Calculated properties

formula, space group, functional, transverse speed of sound in a polycrystal [km/s], elastic Debye temperature [K]
Ba2As3P3, Cm, PET-OMat-S (machine-learned potential), 2.099, 230.8
Pt2Ta, Immm, PBEsol, 2.454, 327.4
InAlPt5Pd, Immm, r2SCAN, 2.153, 289.4
Ir4Bi3AsS4, R3, r2SCAN, 2.705, 335.3
PtPdTi10, C2/m, PBEsol, 2.343, 312.8
Ga2AlWHf2, C2/m, r2SCAN, 2.939, 376.6
Cd5Zn3Hg2S4Se6, Cm, PET-OMAD-S (machine-learned potential), 1.776, 203.3
GaAl5P2As4, C2, PBEsol, 2.827, 363.7
CuInSeS, Cc, PET-OMat-S (machine-learned potential), 2.110, 245.9
Ag4Sc4Cd3InAl4, Immm, PET-MAD-S 1.6 (machine-learned potential), 2.313, 287.1
Na2AlGaP2H2, Cm, PET-MAD-S 1.6+D3(BJ) (machine-learned potential), 3.516, 451.5
CuZnGaS3, Cm, HSEsol, 2.917, 366.0
Y4Ag4SeS3Te4, Cm, MACE-MPA-0 (machine-learned potential), 1.741, 195.4
Mo4MgCa3O16, C2, MACE-MPA-0 (machine-learned potential), 2.373, 339.9
Mn3Al3Si2Ge, Fmm2, PBEsol, 4.899, 699.1
Al4Ga2In3ScN10, C2, PET-MAD-S 1.6 (machine-learned potential), 4.091, 586.6